First-principles data

| crystal | symmetry | case | method | remark | result |
|---|---|---|---|---|---|
| (11-20)-oriented Ca4Sr2Ba surface | P3m1, #156 | 6.0 Å film | r²SCAN | - | E_surf 0.44 J m⁻² |
| Au2PdHf | Pmmn, #59 | - | HSE | - | DOS near E_F (about ±0.2 eV) 0.301 states/eV per atom |
| InAl3BAs5 | R3m | - | HSE | doubtful: it includes the strain energy of another functional's geometry | formation enthalpy -0.29 eV per atom |
| V6PtIn | Pm-3 | neutral In vacancy, 32-atom cell | mBEEF | - | DOS near E_F (about ±0.4 eV) 1.207 states/eV per atom |
| VHf3N4 | Pm-3m, #221 | - | r²SCAN | not the ground state | density 11.91 g/cc; avg. NN distance r_NN 2.237 angstrom; unit cell dimension a 4.474 angstrom; mean Hf–neighbor distance (6 nearest neighbors) 2.237 angstrom; mean V–neighbor distance (6 nearest neighbors) 2.237 angstrom |
| CuPd14Pt | Amm2, #38 | - | HSE | - | DOS near E_F (about ±0.4 eV) 1.174 states/eV per atom |
| AgLa5Mg4 | P4/mmm, #123 | neutral Mg-on-Ag antisite defect, 40-atom cell | GGA-PBEsol | - | DOS near E_F (about ±0.4 eV) 1.018 states/eV per atom |
| RbBi2Br7 | P-1 | (110) surface, 12.7 Å film | r²SCAN | doubtful: it includes the strain energy of another functional's geometry | E_surf 0.19 J m⁻² |